Simulation summary

- bixbyite In2O3(111) with a bridging hydroxyl coverage of 3.4 OH/nm², reaction OH* + aniline → NHPh* + H2O (surface group's replacement), 1.78 nm² slab cell: r²SCAN+rVV10 (remark: not checked against measurements; a higher saddle may lie on the way; the path ends above the lowest product, and the step's own rise may be far lower; the product isn't quite the equation's) overall energy barrier including desorption (largest rise from any state to a later one) 2.06 eV
- H in-diffusion at the Si-terminated (10-11) surface of hexagonal MoSi2, 9.8 H/nm² (7/cell), weakest-bound adatom, surface → subsurface (≤ 2.15 Å deep), most stable site of each, rest on the surface: RPBE on rescaled rev-vdW-DF2 geometries (remark: not checked against measurements) overall energy barrier without zero-point correction 1.31 eV
- boron diffusion from below toward the Ru(10-10) surface, B coverage 1.4 nm⁻², lowest-energy subsurface site (depth ≤ 2.15 Å) → lowest-energy adsorption site: r²SCAN+rVV10 on rescaled rev-vdW-DF2 geometries (remark: not checked against measurements; a host atom moved far off its site) overall energy barrier without zero-point correction 0.78 eV
- β-Si3N4 (0001) surface with NH2 and NH densities of 6.0 and 6.0 nm⁻², respectively, reaction N-H* + N-SiHCl2* → (N)2SiHCl* + HCl (later ligand exchange; following N-H* + SiHCl3 → N-SiHCl2* + HCl; the grafted Si is bonded to one NH of the surface), 1.50 nm² slab cell: RPBE//r²SCAN+rVV10 (remark: r2SCAN+rVV10 missed its lab check on barriers; a higher saddle may lie on the way; the path ends above the lowest product, and the step's own rise may be far lower; the saddle covers only a later part of the step) overall energy barrier including desorption (largest rise from any state to a later one) 1.64 eV
- fluorinated α-Al2O3 (0001) surface with an F coverage of 10.2 nm⁻², ligand transfer F* + SiHCl(CH3)2 → Cl* + SiHF(CH3)2, which hands Cl to a top Al atom (originally bonded to 2 O and 2 F), lateral cell area of 1.37 nm²: rev-vdW-DF2//r²SCAN+rVV10 (remark: r2SCAN+rVV10 missed its lab check on barriers; a more strongly bound state lies off this path; the starting site has a lower form) overall barrier including desorption (largest rise from any state to a later one) 0.50 eV
- inward hopping of O atoms at the Ti5Si3(0001) surface with Si/Ti termination, O areal density 2.1 nm⁻², from the energetically preferred site in the top 2.15 Å to that 2.15–4.3 Å below the surface: r²SCAN+rVV10 on rescaled rev-vdW-DF2 geometries (remark: not checked against measurements; the slab may have a lower magnetic state) overall energy barrier without zero-point correction 2.78 eV
- hydroxylated α-cristobalite SiO2(101) (4.9 OH/nm², single silanols), etch step (*O)3SiF + HF(g) + H2O(g) → (*O)2SiF2 + *OH + H2O(g) (HF breaking the Si-O back bond, with H2O as the proton's relay; biaxially strained by +2%), periodic slab with a lateral area of 1.70 nm²: RPBE//r²SCAN+rVV10 (remark: r2SCAN+rVV10 missed its lab check on barriers; a better way to the gas may need less; a higher saddle may lie on the way; a lower path may exist) overall energy barrier (largest increase from any state to a subsequent one, including desorption) 1.49 eV
- outward diffusion of H at the Si-terminated Mo3Si(110) surface, the most weakly bound atom of an adsorbed layer of 10.3 H atoms/nm² (7 per cell), with the others left on the surface, from its most stable site 2.15 to 4.3 Å deep to that up to 2.15 Å deep: r²SCAN+rVV10 on rescaled rev-vdW-DF2 geometries (remark: not checked against measurements) overall energy barrier without zero-point correction 0.35 eV